Calculated properties

rev-vdW-DF2 gives Ga in place of one Si atom 5.0 Å below the Ni/Si-terminated NiSi(010) surface (axes b < a < c) a height of Ga above the clean surface's top atoms of -4.96 Å, a displacement of Ga from the lattice site of 0.05 Å, a distance from Ga to the nearest Ni of 2.36 Å, a distance from Ga to the nearest Si of 2.70 Å, a Bader charge of Ga of 0.40 e and a largest displacement of a host atom of 0.12 Å.